First-principles data

12.5 cat% Si-doped t-ZrO$_{2}$ (P42/nmc) with dopants filling, one after another, neighboring cation layers normal to the polar-phase a axis, Zr$_{28}$Si$_{4}$O$_{64}$ supercell, cell shape and volume relaxed to zero stress
functional: r²SCAN+rVV10
remark: the tetragonal cell is distorted, and is tetragonal only on average
ECN(Si): 4.0
mean bond length at Si sites: 1.656 Å
ECN(Zr): 6.6
mean bond length at Zr sites: 2.145 Å
ECN(O): 2.7
mean bond length at O sites: 2.018 Å

monoclinic ZrO$_{2}$ (P21/c) with 6.25% of its metal sites occupied by Si and 1.56% of its O sites empty, the vacancies being uncompensated, 0 GPa, Zr$_{30}$Si$_{2}$O$_{63}$ quasirandom supercell, single configuration
functional: r²SCAN+rVV10
ECN(Si): 3.5
mean bond length at Si sites: 1.701 Å
ECN(Zr): 6.5
mean bond length at Zr sites: 2.131 Å
ECN(O): 3.1
mean bond length at O sites: 2.087 Å

monoclinic (P21/c) ZrO2 with Si on 6.25% of the cation sites, clamped to the polar phase's (111) plane at +3% biaxial strain, in its own lowest orientation, one quasi-random Zr30Si2O64 cell
functional: r²SCAN+rVV10
ECN(Si): 4.9
mean bond length at Si sites: 1.778 Å
ECN(Zr): 6.5
mean bond length at Zr sites: 2.137 Å
ECN(O): 3.1
mean bond length at O sites: 2.092 Å

Si-doped tetragonal HfO$_{2}$ (P42/nmc) with 6.25% of the cation sites substituted, lattice-matched to the polar phase's (111) plane under -1% biaxial strain, own minimum-energy orientation, cation disorder from a single Hf$_{30}$Si$_{2}$O$_{64}$ SQS
functional: r²SCAN+rVV10
remark: the tetragonal cell is distorted, and is tetragonal only on average
ECN(Si): 4.0
mean bond length at Si sites: 1.669 Å
ECN(Hf): 6.4
mean bond length at Hf sites: 2.124 Å
ECN(O): 3.0
mean bond length at O sites: 2.067 Å